Simulation summary

Q: What does HISS give for an N vacancy near the Si3N4/GaN interface, polar faces of GaN (6.0 Å into the GaN from interface 2, the N face, (000-1), of GaN against Si3N4, at a site bonded to 4 Ga, Fermi level at the VBM of GaN, against N2 molecules) (remark: one site in one model; not checked against measurements)?
A: The ΔHf (q = +3) is -0.34 eV, the ΔHf (q = +2) is 0.39 eV, the ΔHf (q = +1) is 1.09 eV, the ΔHf (q = 0) is 4.68 eV and the ΔHf (q = -1) is 8.37 eV.

Task: estimate the LC-ωPBE-D3(BJ)/SMD//B3LYP-D4 result for Si–O bond cleavage in SiF3-OSi(OH)3 (a cluster model of SiO2) by H2PO4⁻ in aqueous solution (explicit solvation by 3 further H2O, 1 mol dm⁻³ etchant, by an associative mechanism) (remark: this method missed its lab check).
Answer: free energy of activation ΔG_act (25 °C, max. rise from reactants or any prior minimum) 36.9 kJ/mol and decadic logarithm of the Eyring–Polanyi rate per bond in s⁻¹ at 25 °C with etchant at 1 mol dm⁻³ 6.3

Task: estimate the r2SCAN result for Ag_Ge in diamond-cubic Ge (overall spin moment 1 μB when the defect charge is -2, 0 μB when it is -3) (remark: one charge would lose its carrier to a band; this method missed its lab check).
Answer: trap level Et − Ev (2-/3-) 0.64 eV and trap depth Ec − Et (2-/3-) -0.20 eV

Task: estimate the HSE06 on r²SCAN geometries result for an O atom (bonded to 1 In and 2 Ga; 3.59 Å from the defect) at interstitial H (charge -1; as a hydroxyl; nearest metals Ga at 2.5 Å, In at 2.8 Å, Zn at 2.8 Å, Zn at 3.2 Å and Ga at 3.3 Å) in amorphous In-Ga-Zn oxide (In:Ga:Zn = 3:1:2) (remark: such values missed their lab check; a learned potential made the glass; it may ionize in a larger cell; metals trap two of the electrons, and in HSE06 such forms are almost never as stable as charge +1).
Answer: electric quadrupole coupling constant C_Q of the O-17 nucleus 4.19 MHz

Task: estimate the harmonic transition-state theory on r²SCAN+rVV10//rev-vdW-DF2 result for the elementary step Ru(PF3)4* + * → Ru(PF3)3* + PF3* on Ru(0001) (remark: the same calculation in rev-vdW-DF2 missed its lab check on barriers; the saddle has no imaginary mode on a rigid slab).
Answer: log10 k_fwd (s⁻¹) at 200 °C 12.0, log10 k_fwd (s⁻¹) at 300 °C 12.1, log10 k_fwd (s⁻¹) at 400 °C 12.1 and base-10 logarithm of the per-site reverse rate constant in s⁻¹ at 300 °C and unit coverages 0.4

Q: What does PBEsol ΔSCF on r²SCAN+rVV10 geometries give for a surface Hf atom (bonded to 6 O, and to N of the adsorbate; 3.2 Å below the adsorbate-free surface's top heavy atom) beside intact adsorbed NEt3 on amorphous HfO2 with 6.7 OH per nm² (coverage 0.84 per nm²) (remark: its lab check passed, but had no case like this; one small patch, and a learned potential made the glass; its calibration, in a metal, may not carry over; less sure for a transition metal in a compound)?
A: The Hf 4f7/2 BE (vs. E_vac of the adsorbate-free surface, one-point calibration to experiment) is 20.42 eV.

Q: What does r²SCAN+rVV10 give for an O vacancy near the interface of nitrided SiO2 on Si(001) (1.1 Å into the Si from interface 1, total charge 0, reaction: Si-Si + H2 → Si-H + H-Si) (remark: one path at one site in one model; not checked against measurements)?
A: The forward activation energy is 1.81 eV, the Ea,rev is 1.58 eV and the reaction energy is 0.23 eV.

Task: estimate the DD-RSH-CAM result for Au_Ga in hexagonal GaN.
Answer: highest thermodynamically stable charge state 1 e and q_min (lowest stable charge state) -2 e

Q: What does r²SCAN+rVV10 give for the removal of one surface atom as GeF4(g) on initially bare Si0.5Ge0.5(100), with buckled dimers (p(2×2)), after adsorbing 13.1 F per nm² (1.23 nm² supercell) (remark: not checked against measurements; a rebuilt layer, which a real surface needn't reach; an upper bound; one random arrangement of the alloy)?
A: The removal energy at the easiest site found, with any ligands taken from the surface is 4.97 eV.

Q: What does LC-ωPBE-D3(BJ)/SMD//B3LYP-D4 give for the aqueous cleavage of the B-O bond of B(OH)2-OSi(OH)3 (a cluster model of borosilicate glass) by HF with acetic acid (3 further explicit waters, etchant at 1 mol/L, its parts already together, associative path) (remark: this method missed its lab check)?
A: The free energy of the B–O bond-breaking transition state TS4 relative to the isolated reactants at 25 °C is 40.4 kJ/mol and the Gibbs free energy of the product complex relative to the separated reactants at 25 °C is 22.9 kJ/mol.

Task: estimate the LDA result for wurtzite GaN co-doped with Ca (16.7% of cation sites) and Ta (8.33% of cation sites) (unstressed, one Ga36Ca8Ta4N48 SQS, +P to −P along the lowest unconstrained path located, 48 f.u. switched) (remark: not checked against measurements).
Answer: ΔEsw (switching barrier) 83.5 meV per formula unit

Q: What does HSE06 at r²SCAN's lattice give for the B_Mg–H_i pair in B1 MgO (charge +2, Cs symmetry, local vibrational mode: the 2nd highest of 7, mainly a stretch of O-B) (remark: its lab check passed, but had no case like this)?
A: The harm. freq. is 1227 cm-1.

Q: What does PBEsol + Boltzmann transport give for MoPt2 (No. 71) (remark: the same calculation in r2SCAN missed its lab check; the lattice has imaginary phonons at 295 K in one or more functionals)?
A: The phonon-limited electrical resistivity along a at 673 K is 20.3 uOhm cm, the b-axis phonon-limited resistivity at 673 K is 38.8 uOhm cm, the electrical resistivity due to phonon scattering at 673 K, current along c is 57.5 uOhm cm and the average electrical resistivity over crystal directions at 673 K, phonon scattering only is 32.5 uOhm cm.

Task: estimate the rev-vdW-DF2 result for subsurface interstitial P under the Si-terminated CoSi2(111) surface (2.0 P atoms/nm², most stable site up to 2.58 Å deep) (remark: metastable, as a structure with a displaced host atom lies over 1 eV lower).
Answer: P vibrational frequency (lowest of three modes, frozen lattice) 311 cm-1, ν_mid(P) (middle of 3 modes, fixed host) 329 cm-1 and frozen-host frequency of the hardest of the three vibrational modes of the phosphorus atom 341 cm-1

Task: estimate the ωB97M-V//PBE0-D3(BJ) result for the gas-phase reaction Bi(CF3)Cl2 → BiCl2 + CF3 (remark: not checked against measurements).
Answer: bond dissociation enthalpy at 298 K 186.2 kJ/mol, free energy change ΔG for the reaction at 298 K, 1 bar 135 kJ/mol, free energy change ΔG for the reaction at 500 K, 1 bar 98 kJ/mol and free energy change ΔG for the reaction at 700 K, 1 bar 63 kJ/mol

Task: estimate the PBEsol result for a random distribution of Ir on the Si sublattice of IrSi (No. 62) (concentration 6% on the silicon sublattice, 3.0 per 100 sites overall) (remark: a cell changed shape, which a film might not allow).
Answer: typical nearest-neighbor distance d(Si–Si) 2.71 angstrom, typical shortest Si–Ir distance for each Si atom 2.39 angstrom and typical nearest-neighbor distance d(Ir–Ir) 2.78 angstrom

Q: What does ωB97M-V/C-PCM//B3LYP-D4 give for H3PO4-induced splitting of Ga(OH)2(H2O)-NH2 (GaN model cluster) at its Ga–N bond under aqueous conditions (3 additional explicit waters, etchant concentration 1 mol/L, via initial coordination of the entering group to the metal) (remark: this method missed its lab check; includes the metal's uptake of water; the metal may hold too few waters)?
A: The Gibbs energy change ΔG for forming the prereaction complex from the separated reactants at 25 °C is 4.6 kJ/mol, the ΔG_TS1 vs. isolated reactants (Ga–O bond making plus 2 H transfers, T = 25 °C) is 18.2 kJ/mol, the ΔG(INT) relative to isolated reactants (bond unbroken, new metal-bound group other than H₂O, T = 25 °C) is -33.6 kJ/mol, the G(TS2) − G(separated reactants) for the Ga–N bond-breaking step at 25 °C is 26.0 kJ/mol and the Gibbs free energy of the product complex relative to the separated reactants at 25 °C is -40.8 kJ/mol.

Q: What does PBE0-D4//rev-vdW-DF2 give for the sublimation Ga2(C8H18As)2(Et)4(s) → Ga2(C8H18As)2(Et)4(g) (C8H18As has SMILES CC(C)(C)[As-]C(C)(C)C) (molecular crystal, space group P2/c, Z = 2 in the primitive cell, hypothetical structure based on the In analogue) (remark: the same calculation in rev-vdW-DF2 missed its lab check on differences between like compounds)?
A: The electronic energy change on sublimation (no vibrational terms) is 124.8 kJ/mol, the enthalpy change on sublimation at 298 K is 121.9 kJ/mol and the D4 vdW part of the vibrationless sublimation energy is 153.5 kJ/mol.

Task: estimate the ωB97M(2)//PBE0-D3(BJ) result for the gas-phase reaction Al(C2H5)2(dmap) → Al(CH3N(CH3)CHCH(CH3)O)(C2H5) + C2H6 (dmap: 1-dimethylamino-2-propoxide) (remark: the same calculation in ωB97M-V missed its lab check on main-group barriers).
Answer: ΔH‡ at 298 K for one step 254.1 kJ/mol

Task: estimate the CCSD(T)//ωB97X-D3(BJ) result for the gas-phase dissociative ionization e⁻ + Al(NH2) → Al + NH2⁺ + 2 e⁻ (remark: not checked against measurements).
Answer: thermodynamic energy threshold E_thr at 0 K 15.49 eV

Task: estimate the r2SCAN result for Hf_Si in alpha-quartz SiO2 (defect charge of 0) (remark: such values missed their lab check).
Answer: initial-state O 1s core-level binding energy shift relative to the pristine crystal for an atom 3.9 Å from the defect center -0.01 eV

Q: What does LAK on r²SCAN geometries give for an In atom (bonded to 5 O; 3.61 Å from the defect) at an O vacancy (charge +2; the missing O was bonded to 1 In, 1 Ga and 1 Zn; nearest metals Zn at 2.2 Å, In at 2.2 Å, Ga at 2.3 Å, Zn at 3.3 Å and In at 3.4 Å) in amorphous oxide with a metal composition of In:Ga:Zn = 4:2:3 (remark: such values missed their lab check, which had only other elements; a learned potential made the glass)?
A: The QCC C_Q for In-115 is 165 MHz.

Q: What does PBE0-D3(BJ) on r²SCAN+rVV10 geometries give for the reaction Hf-O + H2O → Hf-OH + H-O of one molecule with one Hf-O bond in amorphous Hf2Si2O5N2 (lowest found in a search over such bonds) (remark: the same calculation in r2SCAN+rVV10 missed its lab check on reaction energies; a learned potential made the glass; the search is unsure in glasses with a metal; the attacked bond doesn't fully break)?
A: The reaction energy relative to the gas-phase molecule and the pristine glass (negative = exothermic) is -2.24 eV.

Q: What does CCSD(T)//ωB97X-D3(BJ) give for the unimolecular decomposition of SeF3(g) to SeF2(g) and F(g) (remark: not checked against measurements)?
A: The bond dissociation energy (BDE) at 0 K is 2.59 eV.

Task: estimate the B3LYP-D4/C-PCM with no outer waters result for the aqueous [Fe(C3H5NO2S)(H2O)3]⁺ ion (octahedral, sextet, ligand bound by 1 amine N, 1 carboxyl O and 1 thiol S; ligand, in any protonation state: L-cysteinate) (remark: a ligand is largely a radical, so the oxidation state is only formal).
Answer: distance from the most positive H to its bonded O atom 0.972 angstrom, zero point energy EZP 429.0 kJ/mol and coordination number of iron 6

Q: What does HSE06 give for the Ge_Ga–V_Ga pair in β-Ga2O3 (charge -1, spin 1/2, on the Ga site with 4 O at a mean 1.84 Å and the Ga site with 4 O at a mean 1.84 Å, about Cs symmetry, nucleus: Ga with 4 O at 1.83 to 1.87 Å, 4.14 Å from the atom with the most spin, mean of 2 alike) (remark: this charge is never the stable one)?
A: The Voronoi atomic spin population ρ is 0.000 electrons and the integrated d spin density inside the atomic PAW sphere is 0.001 electrons.

Task: estimate the r2SCAN result for diffusion of the Si vacancy along the coincidence interface of Si-terminated CoSi2(111) with N-terminated WC-type TaN(0001) (surface cell ratio 7:12, misorientation 10.9°, ε1 = -2.2% and ε2 = -2.2% in TaN) (remark: this method missed its lab check; an idealized interface; a lower structure may exist; the clean interface may be only metastable).
Answer: [-101] migration barrier 2.35 eV, [1-21] migration barrier 2.35 eV, minimum migration barrier over directions, relative to the bulk value 0.44 eV and migration barrier in the easiest direction minus the bulk's, plus the segregation energy -0.96 eV

Q: What does r²SCAN+rVV10//rev-vdW-DF2 give for H loss from adsorbed CH3OH to give CH3O* and H* on β-Mo2N(001) with Mo/N termination (remark: not checked against measurements)?
A: The reaction energy for separately adsorbed reactants and products is -0.76 eV.

Q: What does a collision-limit estimate on r²SCAN-D4//PBE0-D3(BJ) give for the gas-phase reaction GaF3(PMe3) → GaF3 + PMe3 (remark: not checked against measurements)?
A: The log10 k∞ (s⁻¹), upper bound, 200 °C is -1.0, the log10 k∞ (s⁻¹), upper bound, 300 °C is 2.3 and the log10 k∞ (s⁻¹), upper bound, 400 °C is 4.6.

Q: What does binary-encounter-Bethe (BEB) theory on Hartree-Fock orbitals with an ωB97M-V threshold give for gaseous GeHMe3 (name: trimethylgermane) (remark: not checked against measurements)?
A: The electron-impact ionization rate constant (Maxwellian EEDF, Te = 2 eV) is 2.8e-16 m³/s, the electron-impact ionization rate constant (Maxwellian EEDF, Te = 3 eV) is 2.5e-15 m³/s, the electron-impact ionization rate constant (Maxwellian EEDF, Te = 5 eV) is 1.7e-14 m³/s and the electron-impact ionization rate constant (Maxwellian EEDF, Te = 10 eV) is 9.1e-14 m³/s.

Q: What does r2SCAN give for an O atom (neighbours Ga at 1.85 Å (which has 4 O), Zn at 1.93 Å (4 O), Zn at 2.05 Å (4 O), Zn at 2.12 Å (4 O); 3.62 Å from the defect) at an O vacancy holding one H (charge +1; as H on metal; the missing O was bonded to 1 In, 1 Ga and 1 Zn; nearest metals Ga at 1.6 Å, Zn at 2.0 Å, In at 2.4 Å, Zn at 3.5 Å and Zn at 3.7 Å) in amorphous In-Ga-Zn oxide (In:Ga:Zn = 2:1:2) (remark: not checked against measurements; a learned potential made the glass; without the cell's charged background, about 0.2 eV higher per unit of positive charge; with the core hole its sign may differ)?
A: The O 1s binding energy shift in the initial-state approximation, relative to the O mean in the pristine film is 0.70 eV and the initial-state O 1s core-level shift (CLS) from the same atom's binding energy in the pristine structure is 0.84 eV.

Task: estimate the r²SCAN+rVV10 result for the removal of one surface atom as AlCl2(g) on Cl-adsorbed Al(110) (θ = 13.3 Cl/nm², initially adsorbate-free surface) (0.90 nm² supercell) (remark: not checked against measurements; a rebuilt layer, which a real surface needn't reach; an upper bound).
Answer: removal energy at the easiest site found, with any ligands taken from the surface 2.70 eV